[PBEsol] Ru_2 cluster on α-cristobalite SiO2(101) with 4.9 single silanols per nm², lowest-energy structure found, unreacted with the surface (remark: the same calculation in r2SCAN+rVV10 missed its lab check; rests on an intact structure that is metastable against reacting with the surface; a cluster changed between flat and heaped in this method; the flat form isn't level): ΔE per atom relative to bulk metal = 5.02 eV, average binding energy per atom of the supported cluster, free-atom reference (positive = bound) = 2.74 eV
[PBEsol] a 4-atom W cluster on bare TiN(111), ending in Ti, lowest form found, unreacted with the surface (remark: the same calculation in r2SCAN+rVV10 missed its lab check; includes a change of the slab's own moment; the slab's magnetism may be an artefact): ΔE per atom relative to bulk metal = 1.55 eV, average binding energy per atom of the supported cluster, free-atom reference (positive = bound) = 7.59 eV, E_2 + E_2 − EN (adsorbed clusters, N the total number of atoms) = 1.74 eV
[r2SCAN+rVV10] 2-atom Co cluster on bare NiSi(010), in the setting Pnma, whose b is the shortest axis, putative global minimum, including any reaction with the surface (remark: this method missed its lab check; may include a change of the surface itself; it reacts with the surface, and a lower structure may well be missing; the thin slab distorts; the surface is metastable, as it has a lower form; the reference is hcp Co, though this method puts fcc lower): ΔE per atom relative to bulk metal = -0.12 eV
[rev-vdW-DF2] cluster of 3 ruthenium atoms on a (100)-oriented Si0.5Ge0.5 substrate whose (2×1) surface is passivated with one H per dimer atom, putative global minimum, including any reaction with the surface (remark: the same calculation in r2SCAN+rVV10 missed its lab check; may include a change of the surface itself; an atom lies within the surface; it reacts with the surface, and a lower structure may well be missing): ΔE per atom relative to bulk metal = 1.46 eV, average binding energy per atom of the supported cluster, free-atom reference (positive = bound) = 5.70 eV
[r2SCAN+rVV10] Ta cluster with 2 atoms on a free-standing MoS2 single layer containing V_S at one in 16 top S sites, lowest-energy structure found, unreacted with the surface (remark: this method missed its lab check; rests on an intact structure that is metastable against reacting with the surface; the flat form isn't level): ΔE per atom relative to bulk metal = 2.54 eV, average binding energy per atom of the supported cluster, free-atom reference (positive = bound) = 5.77 eV
[RPBE] Pd_4 cluster adsorbed on Cu(111), lowest-energy structure found, unreacted with the surface (remark: the same calculation in r2SCAN+rVV10 missed its lab check; a larger cell may hold a lower, longer shape; this method wrongly makes the bulk metal magnetic): ΔE per atom relative to bulk metal = 0.31 eV
[r2SCAN+rVV10] a 6-atom W cluster on bare Si(100), with buckled dimers (p(2×2)), lowest form found, unreacted with the surface (remark: this method missed its lab check; an atom lies within the surface; rests on an intact structure that is metastable against reacting with the surface): ΔE per atom relative to bulk metal = 1.77 eV, average binding energy per atom of the supported cluster, free-atom reference (positive = bound) = 6.59 eV, E_4 + E_2 − EN (adsorbed clusters, N the total number of atoms) = 1.91 eV, E_3 + E_3 − EN (adsorbed clusters, N the total number of atoms) = 2.79 eV
[rev-vdW-DF2] 3-atom Ru cluster on the hydroxylated α-Al2O3(0001) surface (bridging OH density 15.3 nm⁻²), lowest-energy structure found, unreacted with the surface (remark: the same calculation in r2SCAN+rVV10 missed its lab check): ΔE per atom relative to bulk metal = 4.02 eV, average binding energy per atom of the supported cluster, free-atom reference (positive = bound) = 3.14 eV
[r2SCAN+rVV10] 4-atom W cluster on the β-Si3N4(10-10) surface terminated by 4.5 NH2 and 4.5 NH per nm², lowest-energy structure found, unreacted with the surface (remark: this method missed its lab check; rests on an intact structure that is metastable against reacting with the surface): ΔE per atom relative to bulk metal = 3.98 eV, average binding energy per atom of the supported cluster, free-atom reference (positive = bound) = 4.37 eV, E_2 + E_2 − EN (adsorbed clusters, N the total number of atoms) = 5.34 eV
[r2SCAN+rVV10] adsorbed cobalt cluster of 2 atoms on graphene, lowest-energy structure found, unreacted with the surface (remark: this method missed its lab check; the reference is hcp Co, though this method puts fcc lower): ΔE per atom relative to bulk metal = 3.15 eV
[r2SCAN+rVV10] palladium cluster (n = 2) on a bare GaN(10-10) substrate, lowest-energy structure found, unreacted with the surface (remark: this method missed its lab check; this method wrongly makes the bulk metal magnetic): ΔE per atom relative to bulk metal = 1.30 eV
[rev-vdW-DF2] iron cluster (n = 4) on a bare monoclinic-phase HfO2(-111) substrate, lowest-energy structure found, unreacted with the surface (remark: the same calculation in r2SCAN+rVV10 missed its lab check): ΔE per atom relative to bulk metal = 1.88 eV, average binding energy per atom of the supported cluster, free-atom reference (positive = bound) = 3.16 eV, E_2 + E_2 − EN (adsorbed clusters, N the total number of atoms) = 2.24 eV